{"compound": "BaIrGe₃", "space_group": "I4mm", "method": "r²SCAN", "reflectance at 450 nm [%]": 42, "reflectance at 550 nm [%]": 48, "reflectance at 633 nm [%]": 57, "reflectance at 650 nm [%]": 59}
{"compound": "PtAg₁₅", "space_group": "P6̄m2", "method": "r²SCAN", "Im ε_inter at ħω = 0.5 eV": 71, "Im ε_inter at ħω = 0.75 eV": 24, "Im ε_inter at ħω = 1 eV": 12, "Im ε_inter at ħω = 1.25 eV": 6.0, "Im ε_inter at ħω = 1.5 eV": 4.1, "Im ε_inter at ħω = 2 eV": 5.4}
{"compound": "Sc₂PdGa₂", "space_group": "P4/mbm", "method": "r²SCAN", "σ_abs/V for a small spherical nanoparticle in water at λ = 400–700 nm [μm²/μm³]": 18, "σ_abs/V for a small spherical nanoparticle in water at λ = 700–1350 nm [μm²/μm³]": 7.0}
{"compound": "CaTh₃N₄", "space_group": "Pm3̄m", "method": "r²SCAN", "DOS at E_F with SOC [per eV per atom]": 0.23}
{"compound": "FrY(SeO4)2", "space_group": "P-3", "method": "r²SCAN", "ΔE(VB1–VB2) [eV]": 0.00}
{"compound": "TaAu₂Zn", "space_group": "P4/mmm", "method": "r²SCAN", "orbital-resolved DOS at E_F for Ta 5d (eV⁻¹ per Ta atom)": 1.42, "orbital-resolved DOS at E_F for Au 5d (eV⁻¹ per Au atom)": 0.16, "orbital-resolved DOS at E_F for Zn 3d (eV⁻¹ per Zn atom)": 0.007}
{"compound": "Sr3SiH2", "space_group": "Cmcm", "method": "r2SCAN+rVV10", "average Bader volume per Sr atom [Å³]": 22.1, "average Bader volume per Si atom [Å³]": 59.3, "average Bader volume per H atom [Å³]": 12.0}
{"compound": "Zr₄PdAu", "space_group": "Cmmm", "method": "r²SCAN", "heat of formation [eV per atom]": -0.47}
{"compound": "GdBr₂F", "space_group": "P6₃/mmc", "method": "HSE06", "calculated direct band gap [eV]": 4.70}
{"compound": "Sr₂HoCu₂GaO₇", "space_group": "Ima2", "method": "r²SCAN", "m_h* along b [mₑ]": 0.32, "effective hole mass along the crystallographic c axis [mₑ]": 0.49}
{"compound": "Ba₂SrYO₄", "space_group": "P2/m", "method": "r²SCAN", "average Bader volume per Ba atom [Å³]": 24.8, "average Bader volume per Sr atom [Å³]": 16.6, "average Bader volume per Y atom [Å³]": 13.4, "average Bader volume per O atom [Å³]": 15.7}
{"compound": "SrAu₂S₄", "space_group": "I4₁/a", "method": "r²SCAN", "heat of formation [eV per atom]": -0.79}